Computed values

formula; space group; functional; result
Y6TeSe5; C2/m; r2SCAN+rVV10; DOS at the Fermi level (SOC included) 0.42 per eV per atom
CePdGeH; P4/nmm; DFT (r2SCAN); "magnitude of the Ge quadrupole coupling constant 21.9 MHz; highest ν_NQR(Ge) 3.65 MHz; principal EFG component V_zz at the H site -0.11 ×10²¹ V/m²; η_Q(H) 0.18; magnitude of the H quadrupole coupling constant 0.0075 MHz; highest ν_NQR(H) 0.006 MHz"
TlMnZrF7; Cmcm; r2SCAN+U; "modulus of rigidity (G) 27.4 GPa; E-modulus 72.7 GPa; ν 0.33; ρ_calc 5.29 g/cc; bulk modulus B 68.2 GPa; universal anisotropy index (5G_V/G_R + K_V/K_R − 6) 1.5"
PdRbHBr6; P-1; r2SCAN+rVV10; "average Bader volume of Rb 28.6 Å³; average Bader volume of Pd 14.3 Å³; average Bader volume of H 3.4 Å³; average Bader volume of Br 34.3 Å³"
ordered Ba0.2Sr0.8H2; R-3m; DFT (r2SCAN); average electron effective mass 0.61 m_e
Ru2Tm2O7; Fd-3m; DFT (r2SCAN); "5d-projected electron count per Tm site in the occupied bands 1.1; Tm 5d-band center vs. VBM (occupied states) -4.79 eV; 4d-projected electron count per Ru site in the occupied bands 5.8; Ru 4d-band center vs. VBM (occupied states) -3.65 eV; 2p-projected electron count per O site in the occupied bands 4.9; O 2p-band center vs. VBM (occupied states) -4.36 eV"
Mn(C3H6O)2(SCN)2; P-1; hybrid DFT (HSE06); calculated band gap 3.9 eV
SnBaGeO5; C2/c; DFT (r2SCAN); "band gap pressure coefficient 75.1 meV/GPa; calculated hydrostatic deformation potential of the gap (dE_g/dlnV) -8.54 eV; calculated V(∂E_g^dir/∂V) -8.09 eV; bulk modulus B 114 GPa"
EuAg3P2S8; C2/c; DFT (r2SCAN); Eu local moment 6.49 μB
Zn2Au8Ni; C2/m; DFT (r2SCAN); "average Bader volume of Ni 11.7 Å³; average Bader volume of Au 18.1 Å³; average Bader volume of Zn 11.2 Å³"
CoFeB2; Pmn21; DFT (r2SCAN); "B–B nearest-neighbor distance 1.80 angstrom; distance between the nearest cobalt and boron atoms 2.08 angstrom; distance between the nearest iron and boron atoms 2.14 angstrom"
TiHfN; P3m1; DFT (r2SCAN); "interband part of Im ε(ω) at a photon energy of 0.5 eV 19; interband part of Im ε(ω) at a photon energy of 0.75 eV 23; interband part of Im ε(ω) at a photon energy of 1 eV 24; interband part of Im ε(ω) at a photon energy of 1.25 eV 21; interband part of Im ε(ω) at a photon energy of 1.5 eV 17; interband part of Im ε(ω) at a photon energy of 2 eV 16"
Ti2ON2; P1; DFT (r2SCAN); "distance between the nearest titanium and nitrogen atoms 1.90 angstrom; distance between the nearest titanium and oxygen atoms 1.99 angstrom"
ZnRu2U; P4/mmm; DFT (r2SCAN); "unscreened Drude plasma energy 3.66 eV; lowest principal unscreened plasma frequency 3.13 eV; lowest plasmon energy 16.43 eV; α_s (opaque sample) 41 %; luminous transmittance of a 10 nm thick film 15 %; spectral width of the indefinite-permittivity range 0.00 eV"
C18H17BrO2S; P-1; r2SCAN+rVV10; V/N 10 Å3/atom
C6H10NO5P; P-1; r2SCAN+rVV10; "electron effective mass at 12° from the b axis 2.5 m_e; conduction-band effective mass 14° off the bc-plane normal 6.7 m_e; m_e* at 8° from the ab-plane normal 18 m_e"
InPtRh2B; P4/mmm; DFT (r2SCAN); B_0 211 GPa
La7Ca; Fm-3m; DFT (r2SCAN); "distance between the nearest calcium and lanthanum atoms 3.76 angstrom; La–La nearest-neighbor distance 3.76 angstrom"
NaTl3Nb4O17P2; Ama2; DFT (r2SCAN); ΔE_f -2.5 eV per atom
Cs3Tl2NpCl9; P-3m1; r2SCAN+U; "distance between the nearest neptunium and chlorine atoms 2.61 angstrom; distance between the nearest thallium and chlorine atoms 2.94 angstrom; distance between the nearest cesium and chlorine atoms 3.55 angstrom"
Li4Y3InS8; R-3m; DFT (r2SCAN); V/N 20 Å3/atom
CuNiBa2Sb2; P-6m2; r2SCAN+rVV10; "average net Bader charge per Ba atom 1.28 e; average net Bader charge per Ni atom -0.40 e; average net Bader charge per Cu atom -0.24 e; average net Bader charge per Sb atom -0.96 e"
Ta8VGa2; C2/m; DFT (r2SCAN); "volume-normalized absorption cross section of a small nanosphere in water (400–700 nm) 12 μm²/μm³; volume-normalized absorption cross section of a small nanosphere in water (700–1350 nm) 4.1 μm²/μm³"
ordered Ba0.5Sr0.5Zn5; Pmmm; DFT (r2SCAN); "5p-projected electron count per Ba site in the occupied bands 6.0; mean energy of the filled barium 5p states measured from the Fermi level -13.44 eV; 3d-projected electron count per Zn site in the occupied bands 10; mean energy of the filled zinc 3d states measured from the Fermi level -7.51 eV"